Simulation summary

TlRb2AsI6 (space group R-3, #148) was studied in r²SCAN+rVV10, where its density equals 4.68 g cm⁻³ and its E_coh equals 2.47 eV/atom.